Simulation summary

According to DFT (r2SCAN), Al3CuTi2(12-32) surface [R-3m] has a surface energy per unit area of 1.95 J/m².
At the DFT (r2SCAN) level, Co3Pt5(111) surface [Cmmm] shows a surface energy per unit area of 2.01 J/m².
At the DFT (r2SCAN) level, the (01-12) surface of BaMnO2 [P3121] shows a surface energy per unit area of 0.89 J/m².
At the DFT (r2SCAN) level, As2BaPt(061) surface [Cmcm] shows a surface energy per unit area of 0.62 J/m².